Calculated properties

DFT-LDA predicts that a sulfur-on-oxygen substitution (site 1 of 2) in rhombohedral Ca2O6PbZr (R3) (1/24 substitution) (remark: doubtful: it includes the strain energy of another functional's geometry) has a substitution energy of 3.8 eV. BEEF-vdW gives a lithium-on-copper substitution (site 5 of 5) in monoclinic Al3Cu8Ni (C2) (1/32 substitution) (remark: doubtful: it includes the strain energy of another functional's geometry) a substitution energy of -0.1 eV. SevenNet-0 (machine-learned potential) gives a copper-on-rhodium substitution in monoclinic Ga3Rh2Sr2 (C2/m) (1/8 substitution) (remark: doubtful: it relaxed to a cell whose proportions differ from the given one's by over 8%) a substitution energy of 1.1 eV. HSE06 hybrid DFT predicts that an antimony-on-silicon substitution (site 3 of 5) in monoclinic ordered Ge0.375Si0.625 (P2/m) (1/20 substitution) has a substitution energy of 1.0 eV. HSE06 hybrid DFT predicts that Co substituting for Ga in zinc-blende GaN (F-43m) (1 in 16) (remark: doubtful: it includes the strain energy of another functional's geometry) has a substitution energy of 2.6 eV. optB88-vdW predicts that a phosphorus-on-nitrogen substitution in monoclinic La3NTe3 (C2/m) (1/4 substitution) (remark: doubtful: it includes the strain energy of another functional's geometry) has a substitution energy of 2.3 eV. rMS-RPBEl gives an indium-on-silicon substitution in tetragonal Hf3Si2 (P4/mbm) (1/12 substitution) (remark: doubtful: it includes the strain energy of another functional's geometry) a substitution energy of 2.1 eV. r2SCAN+SOC gives a boron-on-carbon substitution (next to 2 Hf and 4 V) in tetragonal C3Hf2V (I4/mmm) (1/15 substitution) (remark: doubtful: it includes the strain energy of another functional's geometry) a substitution energy of 0.2 eV. HSE06 hybrid DFT predicts that a tantalum-on-nickel substitution (site 1 of 2) in α-nickel molybdate (1/4 substitution) (remark: doubtful: it includes the strain energy of another functional's geometry) has a substitution energy of -2.4 eV. r2SCAN meta-GGA gives Zr substituting for Hf in HfTaC2 (R-3m) (1 in 7) a substitution energy of 0.2 eV. r2SCAN meta-GGA predicts that a cadmium-on-indium substitution in hexagonal CuIn (P63/mmc) (1/12 substitution) (remark: doubtful) has a substitution energy of 0.0 eV. HSE06 hybrid DFT predicts that a cadmium-on-lithium substitution (13-fold site) in trigonal Li2Sb (P31c) (1/36 substitution) has a substitution energy of 0.9 eV. DFT (PBEsol) gives a zinc-on-calcium substitution in beta-calcium nitride (1/18 substitution) a substitution energy of 1.4 eV. HSE06 hybrid DFT gives a hydrogen-on-oxygen substitution in rutile vanadium dioxide (P42/mnm) (1/16 substitution) (remark: doubtful: the cells may differ in a second way, such as a distortion that only some of them made, so their differences needn't come from the stated change) a substitution energy of 2.2 eV. HSE06 hybrid DFT predicts that a lead-on-zirconium substitution in trigonal N3Ti2Zr (P-3m1) (1/8 substitution) has a substitution energy of 8.1 eV. MACE-MPA-0 (machine-learned potential) predicts that a hydrogen-on-oxygen substitution (6-fold site) in orthorhombic CsNaO3Ti (Cmcm) (1/18 substitution) has a substitution energy of 4.6 eV.